Calculated properties

compound  symmetry  case  functional  calculated lowest direct band-gap energy E_dir [eV]  directionally averaged hole effective mass (harmonic mean) [m_0]  energy relative to the unstrained structure [meV atom⁻¹]  uniaxial normal stress (compression negative) [GPa]
PbZrO3  Amm2  uniaxially strained by +1.5% along [001], zero transverse strain  DFT-HSE06  4.050  0.584  1.790  2.551